When NiSi (Pnma) is measured, the formation enthalpy is -83.9 kJ/mol (298 K). We ran PET-OMat-S (machine-learned potential) on nickel monosilicide (NiSi) (space group P4/nmm) and found that its energy of formation is -0.45 eV/atom.
We ran DFT-PBEsol on HfNbO4 (space group I-4m2) and found that its energy of formation is -2.97 eV/atom.
We ran PET-MAD-S 1.6 (machine-learned potential) on AlV<sub>2</sub> (space group Fmmm) and found that its energy of formation is -0.17 eV/atom.
We ran PET-MAD-S 1.6 (machine-learned potential) on Zn<sub>2</sub>Au<sub>2</sub>Cs<sub>2</sub>Te<sub>3</sub>Se (space group Cm) and found that its energy of formation is -0.76 eV/atom.
We ran DFT-r2SCAN on Zn<sub>2</sub>MgS<sub>3</sub> (space group Pmn2<sub>1</sub>) and found that its energy of formation is -1.21 eV/atom.
We ran DFT-HSE06 on RhNiBaGe<sub>2</sub> (space group I-4m2) (remark: doubtful: it includes the strain energy of another functional's geometry) and found that its energy of formation is -0.63 eV/atom.
Experimentally, BaSiO3 (P212121) has a formation enthalpy of -1608 kJ/mol (orthorhombic). When barium metasilicate (BaSiO<sub>3</sub>) (space group P2<sub>1</sub>2<sub>1</sub>2<sub>1</sub>) is calculated with DFT-HSE06, the energy of formation is -3.09 eV/atom.
We ran DFT-HSE06 on W2Ru2CN (space group Pm) and found that its energy of formation is 0.15 eV/atom.
Measurements on MgSe (NaCl type (B1), Fm-3m) find a formation enthalpy of -272 kJ/mol (298 K). We ran DFT (LDA) on magnesium selenide (MgSe) (space group P4<sub>2</sub>/mnm) and found that its energy of formation is -1.13 eV/atom.
When Mo<sub>2</sub>PtS<sub>3</sub>Se<sub>3</sub> (space group P3m1) is calculated with PET-OMat-S (machine-learned potential) (remark: doubtful: it includes the strain energy of another functional's geometry), the energy of formation is -0.40 eV/atom.
We ran DFT-PBEsol on InTiSeS (space group R3m) and found that its energy of formation is -0.97 eV/atom.
We ran DFT-PBEsol on Rh<sub>6</sub>As<sub>3</sub>P (space group Fmm2) and found that its energy of formation is -0.52 eV/atom.
When Ba8SbAs3 (space group Amm2) is calculated with GAM, the energy of formation is -0.50 eV/atom.
We ran DFT (LDA) on Co<sub>3</sub>FeCa<sub>2</sub>Si<sub>4</sub> (space group C222) and found that its energy of formation is -0.60 eV/atom.
When AlBNAs (space group Amm2) is calculated with rev-vdW-DF2, the energy of formation is -0.54 eV/atom.
We ran DFT-HSE06 on Cu2TlAlSe3S (space group P1) and found that its energy of formation is -0.58 eV/atom.